First-principles data

Within rev-vdW-DF2, the band of the symmetric Ru-C stretch of CH3 bonded to three Ru (one mode per cell) at the reacting site after the step NMe2* → NMe* + CH3* (earlier: NMe2 is adsorbed alone) on bare Ru(0001) (1.0 nm² cell) (remark: such values missed their lab check in r2SCAN+rVV10; the product may have lower forms) is found to have a harmonic frequency ω of 383 1/cm.
MoBr4 adsorbed on Si-terminated tetragonal MoSi2(112) precovered with 8.1 Cl per nm² (1.24 nm² cell) was studied in RPBE//rev-vdW-DF2 (remark: the same calculation in rev-vdW-DF2 missed its lab check on clean surfaces; the surface itself rearranges; the layer has a lower arrangement that the search missed; may include a further rebuilding of the surface), where its surface binding energy of the adsorbate, Eb (negative if bound) equals 0.76 eV.
A Sc–Nb defect pair (Sc_Hf–Nb_Hf) in monoclinic hafnium oxide (space group P21/c) (charge -1, spin 1/2, about C1 symmetry, nucleus: Hf with 7 O at 2.05 to 2.26 Å, 3.29 Å from the atom with the most spin) was studied in r2SCAN on HSE06 geometries, where its site spin magnetisation (Voronoi-cell integration) equals 0.000 electrons.
A Cl atom (bonded to Mo, and to 2 Mo of the surface) of intact adsorbed MoOCl4 on Mo(110)-(2×1) with 0.5 ML of O in threefold hollow sites (surface coverage 0.89 nm⁻²) was studied in RPBE ΔSCF on r2SCAN+rVV10 geometries (remark: not checked against measurements; partly dissociated, with a bond stretched by over 18%; at best metastable, as a reacted form is lower), where its BE(Cl 2p3/2) + Φ(adsorbate-free surface) − BE(Cl 2p3/2, Cl bonded to Mo in MoOCl4 gas) equals -1.98 eV.
A C atom (bonded to O and S, and to O of the surface) of intact adsorbed COS on pristine (0001) facet of α-phase Al2O3 (surface coverage 0.73 nm⁻²) was studied in r2SCAN ΔSCF on r2SCAN+rVV10 geometries (remark: its lab check passed, but had no case like this; less sure, as electrons probably drifted into a level that the hole pulls down), where its binding energy Eb of the carbon 1s level with respect to the vacuum level of the surface without adsorbates (calibrated to one measured line) equals 294.55 eV.
Within HSE06, Tc on Ti's site in rutile TiO2 (space group P42/mnm) (charge -1, spin 1, about D2h symmetry, nucleus: O with 3 Ti at 1.93 to 1.99 Å, 5.39 Å from the atom with the most spin, mean of 4 alike) (remark: the sign means little, as η is near 1) is found to have a quadrupolar coupling constant χ of oxygen-17 of 1.66 MHz and an EFG asymmetry parameter η of 0.91.
antipolar Pbca-ZrO2 with 6.25% of the host cations replaced by strontium and 12.5% by tantalum (zero pressure, one Zr26Ta4Sr2O64 SQS) was studied in PBEsol (remark: not checked against measurements), where its ΔE relative to the polar Pca2_1 phase equals -8.1 meV per formula unit.
Within r2SCAN, niobium carbide (space group Fm-3m) ([110] tensile deformation with full transverse and shear relaxation) (remark: past the first instability in r2SCAN) is found to have a true tensile stress at 25% strain of 52.5 GPa, a true tensile stress at 27.5% strain of 54.7 GPa, a true tensile stress at 30% strain of 56.5 GPa, a true tensile stress at 32.5% strain of 57.8 GPa, a true tensile stress at 35% strain of 58.8 GPa and a true tensile stress at 37.5% strain of 59.5 GPa.